Calculated properties

Crystal  Space group  System  Theory  Remark  Result
(010) monoclinic RuPSe surface  P21/c, #14  film 8.9 angstroms in thickness  rev-vdW-DF2  -  workfunction 4.91 eV
monoclinic ordered Hf0.75Ti0.25SSe  Cm, #8  sheet, thickness 1 layer  r²SCAN+D3(BJ)  -  ionization energy 6.02 eV
rhombohedral Zr2V3Al  R-3m, #166  substitutional Zn impurity at the Al site (Zn(Al)), 1/4 substitution  PBEsol  -  substitution energy 0.44 eV
(010) orthorhombic MgPb2SSe2 surface  Imm2, #44  film 5.9 angstroms in thickness  HISS  doubtful: it includes the strain energy of another functional's geometry  surface energy per unit area 0.10 J/m^2
cubic Sr3Ta4O12  Im-3, #204  neutral vacant O site (Va(O)), 38 atoms/cell  HSE06  -  mean density of states in a window of roughly ±0.4 eV centred on EF 0.168 states/eV per atom
monoclinic ordered BeMg2Te0.5SeS1.5  Cm, #8  -  r2SCAN  -  formation energy from the elements -1.18 eV/atom
trigonal Ta2CrMn8Al  P3m1, #156  -  PBEsol  -  mean density of states in a window of roughly ±0.4 eV centred on EF 1.210 states/eV per atom; spin polarization P close to the Fermi level -0.85 %; maximum site-projected spin moment 0.564 μ_B
Hf5BN4  I4/m  -  PET-MAD-S 1.6 (machine-learned potential)  -  bulk modulus 214 GPa
CaLaPt2Ni6B2  P6/mmm  neutral Ni vacancy, 36-atom cell, from the pure elements  SevenNet-l3i5 (machine-learned potential)  -  E_form 1.60 eV
Sc3InN4  Pmmn  -  r2SCAN  -  lattice parameter a 3.217 Å; length of lattice vector b 4.538 Å; unit cell dimension c 12.81 Å
(101) tetragonal HfTa5Mo4 surface  P4/mmm, #123  film 12.6 angstroms in thickness  PBEsol  -  surface energy per unit area 3.11 J/m^2
orthorhombic Cs4AuH3  Pmmm, #47  substitutional Zn impurity at the Au site (Zn(Au)), 1/4 substitution  r2SCAN  -  calculated largest Eg near the Fermi energy 1.185 eV; calculated occupied-unoccupied gap 0.000 eV
(10-10) trigonal Cs2ThI6 surface  P-3m1, #164  film 21.7 angstroms in thickness  HISS+SOC  -  ionization energy 6.40 eV
orthorhombic Ir2NiCu2Al3  Cmm2, #35  neutral vacant Cu site (Va(Cu)), 32 atoms/cell  BLYP  -  mean density of states in a window of roughly ±0.4 eV centred on EF 0.510 states/eV per atom
(110) cubic ZrRhZnIn surface  F-43m, #216  film 6.9 angstroms in thickness  HSE06  -  calculated bandgap 0.00 eV
(100) monoclinic IrCu surface  C2/m, #12  film 17.1 angstroms in thickness  PET-OMAD-S (machine-learned potential)  -  surface energy per unit area 1.92 J/m^2
rhombohedral Ta3NbMoS10  R3m, #160  neutral vacant S site (Va(S)) (site 4 of 10), relative to the pure elements, supercell of 45 atoms  r2SCAN  doubtful: it includes the strain energy of another functional's geometry  E_form 2.67 eV
monoclinic TiNb10  C2/m, #12  -  MACE-MPA-0 (machine-learned potential)  -  bulk modulus 157 GPa
L12 Pt3In  Pm-3m, #221  -  LDA (VWN)  -  mean density of states in a window of roughly ±0.4 eV centred on EF 0.716 states/eV per atom
TiTaNbIr  F-43m  (110) surface, 13.4 Å film  r2SCAN  -  workfunction 4.42 eV
cubic Mo12CoIr3  Fm-3, #202  -  PBEsol  -  magnetization M 0.12 μB/atom
rhombohedral Sc2Mn3Al  R-3m, #166  neutral vacant Mn site (Va(Mn)), 24 atoms/cell  r2SCAN  -  mean density of states in a window of roughly ±0.4 eV centred on EF 0.925 states/eV per atom
triclinic BiO2  P-1, #2  substitutional Pd impurity at the Bi site (Pd(Bi)) (6-fold site), 1/12 substitution  r2SCAN  -  lattice parameter a 5.123 Å; length of lattice vector b 5.550 Å; unit cell dimension c 6.620 Å; mean dopant–neighbour distance over the 6 closest atoms 2.002 Å; relative change in mean atomic volume -2.879 %
AlB2  -  (11-20) film, thickness of about 8 Å, with substitution of the outermost Al by Cd  MS-PBEl  -  workfunction 4.17 eV